Calculated properties

rhombohedral Rh₆LaSe₈ (R-3), nitrogen dopant on a selenium site (NSe) (3-fold site), 1 in 16; r²SCAN+SOC (remark: doubtful: it includes the strain energy of another functional's geometry); substitution energy E_sub: 1.65 eV
orthorhombic MgCa₂O₃ (Immm), sulfur dopant on an oxygen site (SO) (site 2 of 2), 1 in 15; r²SCAN+rVV10; substitution energy E_sub: 3.16 eV
tetragonal Cu₂V₃ (I4/mmm), palladium dopant on a copper site (Pd_{Cu}), 1 in 10; r²SCAN+rVV10; substitution energy E_sub: -0.67 eV
cubic SnPtLaLi (F-43m), gold dopant on a platinum site (AuPt), 1 in 8; PET-OMAD-S (machine-learned potential); substitution energy E_sub: 0.56 eV
L21 AlCu₂Ti, antimony dopant on a copper site (SbCu), 1 in 16; PET-OMAD-S (machine-learned potential); substitution energy E_sub: 2.01 eV
monoclinic V₄SiSb₂ (C2/c), gallium dopant on a silicon site (Ga_{Si}), 1 in 4; PBEsol; substitution energy E_sub: 1.27 eV
trigonal ordered PtSe₁.₂Te₀.₈ (P-3m1), niobium dopant on a platinum site (NbPt) (next to 3 Se and 3 Te), 1 in 20; TM (remark: doubtful: it includes the strain energy of another functional's geometry); substitution energy E_sub: 0.11 eV
CuH (P63mc), Pb substituting for Cu, 1 in 18; BLYP (remark: doubtful: it includes the strain energy of another functional's geometry); substitution energy E_sub: 2.56 eV
rhombohedral InCu₂TlCl₆ (R-3), germanium dopant on an indium site (GeIn), 1 in 4; PET-OMat-S (machine-learned potential); substitution energy E_sub: 1.19 eV
triclinic Hg₆SSe₅ (P1), phosphorus dopant on a selenium site (PSe) (site 5 of 5), 1 in 10; BEEF-vdW (remark: doubtful: it includes the strain energy of another functional's geometry); substitution energy E_sub: 1.36 eV
orthorhombic Ni₅Mn₂Si (Pbam), molybdenum dopant on a manganese site (MoMn), 1 in 8; PBEsol; substitution energy E_sub: 1.05 eV
orthorhombic ordered Cd₀.₅Zn₀.₅Se₀.₅Te₀.₅ (Pmn2₁), copper dopant on a zinc site (CuZn), 1 in 8; PBEsol; substitution energy E_sub: 1.26 eV